Calculated properties

[HSE] cubic La2O3 (space group Ia-3): calculated least direct gap = 5.09 eV [expt.: La2O3 (C-form, Ia-3): optical gap = 5.6 eV (film, onset of strong absorption, UV absorption edge)]
[HSE] Mg1 O6 Pt1 Sm2 (space group P21/c) (remark: 4f levels left out): calculated least direct gap = 3.90 eV, calculated band gap with spin-orbit coupling = 3.80 eV
[HSE] Cd1 N2 Si1 (space group Pna21): calculated least direct gap = 3.35 eV, calculated band gap with spin-orbit coupling = 2.80 eV
[HSE] Cd1 Hg2 Mg1 Se4 (space group I-42m): calculated least direct gap = 1.09 eV, density = 6.21 g/cm³, energy above competing phases = 8 meV/atom
[HSE] O6 Rh1 Y3 (space group R-3): calculated least direct gap = 3.87 eV
[HSE] Ba1 S2 Zn1 (space group Pnma): calculated least direct gap = 2.79 eV
[HSE] Pr2 S2 Se1 (space group P-3m1) (remark: 4f levels left out): calculated least direct gap = 2.90 eV, calculated band gap with spin-orbit coupling = 2.71 eV
[HSE] Ag2GeO3 (space group Cmc21): calculated least direct gap = 1.55 eV
[HSE] Ge2 In1 Li1 O6 (space group C2/c): calculated least direct gap = 4.62 eV
[HSE] In2 S4 Te1 (space group I4/m): calculated least direct gap = 2.71 eV
[HSE] pyrite-type ZnSe2 (space group Pa-3): calculated least direct gap = 1.93 eV
[HSE] Ca4 O5 Zn1 (space group C2/m): calculated least direct gap = 5.05 eV